Simulation summary

YSrNO (P4/mmm, #123) by DFT-PBEsol → bulk modulus K 129 GPa
Ta2NbW3 (Cmmm) by MACE-MPA-0 (machine-learned potential) → bulk modulus K 292 GPa
Ba2ZrS2Se2 (I4/mmm) by PET-OMat-S (machine-learned potential) → bulk modulus K 51 GPa
strontium carbonate (SrCO3) (R3m, #160) by PBEsol+D3(BJ) → bulk modulus K 60 GPa [measured: SrCO3 (strontianite, Pnma): bulk modulus 58 GPa (isothermal, pressure derivative assumed 4, DAC compression)]